First-principles data

Compound & Space group & Method & Remark & Result \\
\hline
monoclinic Al2 Se3 & Cc & DFT (r2SCAN) & signs depend on the cell's orientation & piezoelectric coefficient e31 -0.05 C/m²; piezoelectric coefficient e32 -0.12 C/m²; piezoelectric coefficient e33 -0.08 C/m²; piezoelectric coefficient e35 -0.08 C/m² \\
tetragonal Nb1 O8 Rb3 & I-42m & DFT (r2SCAN) & signs depend on the cell's orientation & piezoelectric coefficient e14 -0.10 C/m²; piezoelectric coefficient e36 -0.37 C/m² \\
Cu2CdSiTeSe3 & Cm & DFT (r2SCAN) & signs depend on the cell's orientation & piezoelectric coefficient e31 0.01 C/m²; piezoelectric coefficient e32 -0.06 C/m²; piezoelectric coefficient e33 0.04 C/m²; piezoelectric coefficient e35 -0.02 C/m² \\
rhombohedral Nb2 O6 Sn1 & R3m & DFT (r2SCAN) & signs depend on the cell's orientation & piezoelectric coefficient e15 -2.79 C/m²; piezoelectric coefficient e22 -0.30 C/m²; piezoelectric coefficient e31 0.27 C/m²; piezoelectric coefficient e33 -3.73 C/m² \\
BaSiP2 & I-42d & r2SCAN+rVV10 and r2SCAN & signs depend on the cell's orientation & piezoelectric coefficient e14 0.16 C/m²; piezoelectric coefficient e36 0.67 C/m² \\
tetragonal Mg1 Se4 Zn3 & I-42m & DFT (r2SCAN) & signs depend on the cell's orientation & piezoelectric coefficient e14 -0.07 C/m²; piezoelectric coefficient e36 -0.07 C/m² \\
tetragonal As4 Be1 Si2 Zn1 & I-4 & DFT (r2SCAN) & signs depend on the cell's orientation & piezoelectric coefficient e14 0.13 C/m²; piezoelectric coefficient e15 0.00 C/m²; piezoelectric coefficient e31 0.02 C/m²; piezoelectric coefficient e36 0.15 C/m² \\
ZnBeS2 & Cm & DFT (r2SCAN) & signs depend on the cell's orientation & piezoelectric coefficient e11 0.02 C/m²; piezoelectric coefficient e12 0.01 C/m²; piezoelectric coefficient e13 0.01 C/m²; piezoelectric coefficient e15 0.00 C/m²; piezoelectric coefficient e24 0.04 C/m²; piezoelectric coefficient e26 0.04 C/m² \\
rhombohedral Mo1 O6 Sc2 V1 & R3 & r2SCAN+U and HSE06 & signs depend on the cell's orientation & piezoelectric coefficient e11 -0.09 C/m²; piezoelectric coefficient e14 -0.12 C/m²; piezoelectric coefficient e15 -0.79 C/m²; piezoelectric coefficient e22 -0.45 C/m²; piezoelectric coefficient e31 -0.15 C/m²; piezoelectric coefficient e33 0.40 C/m² \\
tetragonal C4 Co1 Hg1 N4 S4 & I-4 & r2SCAN and HSE06 & signs depend on the cell's orientation & piezoelectric coefficient e14 0.01 C/m²; piezoelectric coefficient e15 0.06 C/m²; piezoelectric coefficient e31 -0.05 C/m²; piezoelectric coefficient e36 -0.05 C/m² \\
tetragonal Cr1 Mn1 Nb1 O6 & P42nm & r2SCAN+U and HSE06 & signs depend on the cell's orientation & piezoelectric coefficient e15 -0.47 C/m²; piezoelectric coefficient e31 -0.15 C/m²; piezoelectric coefficient e33 0.19 C/m² \\
orthorhombic Ca1 Mg2 N4 W1 & Pmn21 & DFT (r2SCAN) & signs depend on the cell's orientation & piezoelectric coefficient e15 0.11 C/m²; piezoelectric coefficient e24 0.40 C/m²; piezoelectric coefficient e31 0.57 C/m²; piezoelectric coefficient e32 0.35 C/m²; piezoelectric coefficient e33 -1.18 C/m² \\
triclinic Ag2 Ba1 S3 Sn1 Te1 & P1 & r2SCAN+rVV10 and r2SCAN & signs depend on the cell's orientation & piezoelectric coefficient e11 -0.49 C/m²; piezoelectric coefficient e12 -0.09 C/m²; piezoelectric coefficient e13 -0.25 C/m²; piezoelectric coefficient e14 0.10 C/m²; piezoelectric coefficient e15 0.04 C/m²; piezoelectric coefficient e16 0.07 C/m² \\
Cd2Zn2TeSe3 & C2 & r2SCAN+rVV10 and r2SCAN & signs depend on the cell's orientation & piezoelectric coefficient e34 -0.09 C/m²; piezoelectric coefficient e36 -0.07 C/m² \\
monoclinic Fe1 Mn1 O12 V4 & C2 & r2SCAN+U and HSE06 & signs depend on the cell's orientation & piezoelectric coefficient e14 -0.03 C/m²; piezoelectric coefficient e16 0.05 C/m²; piezoelectric coefficient e21 -0.04 C/m²; piezoelectric coefficient e22 -0.09 C/m²; piezoelectric coefficient e23 -0.02 C/m²; piezoelectric coefficient e25 0.02 C/m² \\
monoclinic Ga1 La1 Se2 & Pm & r2SCAN+rVV10 and r2SCAN & signs depend on the cell's orientation & piezoelectric coefficient e31 -0.17 C/m²; piezoelectric coefficient e32 -0.11 C/m²; piezoelectric coefficient e33 0.38 C/m²; piezoelectric coefficient e35 -0.03 C/m² \\
monoclinic As1 S2 & C2 & r2SCAN+rVV10 and r2SCAN & signs depend on the cell's orientation & piezoelectric coefficient e34 -0.07 C/m²; piezoelectric coefficient e36 0.01 C/m² \\
tetragonal Cr1 La1 O4 Sr1 & I4mm & r2SCAN+U and HSE06 & signs depend on the cell's orientation & piezoelectric coefficient e15 0.38 C/m²; piezoelectric coefficient e31 0.16 C/m²; piezoelectric coefficient e33 -0.56 C/m² \\
InAlSb2 & R3m & r2SCAN+rVV10 and r2SCAN & signs depend on the cell's orientation & piezoelectric coefficient e15 0.07 C/m²; piezoelectric coefficient e22 0.08 C/m²; piezoelectric coefficient e31 0.04 C/m²; piezoelectric coefficient e33 -0.08 C/m² \\
monoclinic In2 Se1 Te2 & Cc & r2SCAN+rVV10 and r2SCAN & signs depend on the cell's orientation & piezoelectric coefficient e11 -0.22 C/m²; piezoelectric coefficient e12 0.17 C/m²; piezoelectric coefficient e13 -0.01 C/m²; piezoelectric coefficient e15 -0.14 C/m²; piezoelectric coefficient e24 0.01 C/m²; piezoelectric coefficient e26 0.11 C/m² \\
triclinic In1 Mg2 Mo1 O6 & P1 & r2SCAN+U and HSE06 & signs depend on the cell's orientation & piezoelectric coefficient e21 -0.59 C/m²; piezoelectric coefficient e22 0.25 C/m²; piezoelectric coefficient e23 -0.10 C/m²; piezoelectric coefficient e24 0.46 C/m²; piezoelectric coefficient e25 -0.20 C/m²; piezoelectric coefficient e26 0.41 C/m² \\
monoclinic As1 Mg2 P3 Si2 & C2 & DFT (r2SCAN) & signs depend on the cell's orientation & piezoelectric coefficient e14 -0.18 C/m²; piezoelectric coefficient e16 0.20 C/m²; piezoelectric coefficient e21 0.11 C/m²; piezoelectric coefficient e22 0.01 C/m²; piezoelectric coefficient e23 -0.12 C/m²; piezoelectric coefficient e25 -0.06 C/m² \\
La2Ti2O7 & Cmc21 & DFT (r2SCAN) & signs depend on the cell's orientation & piezoelectric coefficient e15 -1.51 C/m²; piezoelectric coefficient e24 0.64 C/m²; piezoelectric coefficient e31 -0.24 C/m²; piezoelectric coefficient e32 -0.99 C/m²; piezoelectric coefficient e33 -5.29 C/m² \\
SrMg3SnN4 & Cm & DFT (r2SCAN) & signs depend on the cell's orientation & piezoelectric coefficient e31 -0.28 C/m²; piezoelectric coefficient e32 -0.09 C/m²; piezoelectric coefficient e33 0.00 C/m²; piezoelectric coefficient e35 0.15 C/m² \\